w-AlN, C_Al defect, charge +2, spin 1/2, about Cs symmetry, nucleus: N with 3 Al at 1.88 to 1.90 Å, with the most spin by HSE06 hybrid DFT => Np↑ − Np↓ in the atom's PAW sphere 0.520 electrons
third transition state in the aqueous cleavage of the Si-Si bond of Si(SiH3)(PH2)(OH)-SiH3 (a cluster model of silicon with phosphorus) by F⁻, 3 further explicit waters, etchant at 1 mol/L, associative path; at this point: H transfer by ωB97M-V/SMD//B3LYP-D4 => q_IAO(central Si) 1.24 e, IAO charge q(Si) of the leaving atom -0.06 e